hydroxylated wurtzite ZnO(0001) (5.6 bridging OH/nm²), surface Zn atom (bonded to 3 O, and to P of the adsorbate; 1.4 Å below the adsorbate-free surface's top heavy atom) beside intact adsorbed PH3, surface coverage 0.92 nm⁻²; HSE06 ΔSCF on r2SCAN+rVV10 geometries (remark: its lab check passed, but had no case like this; the slab has an unscreened polarization field; the slab's own field lowers the top's lines by roughly 0.2 eV against the substrate's; its calibration, in a metal, may not carry over; a bond of the surface opens); Zn 2p3/2 binding energy (referenced to the vacuum level of the adsorbate-free surface, calibrated to one measured line): 1024.56 eV